Computed values

Compound; Space group; Case; Functional; Remark; Largest local magnetic moment (spin contribution) [Bohr magnetons]
rhombohedral Mn1 Se1; R-3m; (0001) plane strained biaxially by -0.75%; AM05+U; -; 4.460
Br6 Fe1 Ru1; -; freestanding sheet, biaxially strained in plane by +0.8%; hybrid DFT (HSE06); doubtful; 3.993
Cs3Fe2ZnF9; P63/mmc; -; PBE+U; -; 3.780
trigonal Li2 Mn1 N2; P-3m1; -1.5% axial strain in the [1-100] direction; optB86b-vdW+U; -; 3.264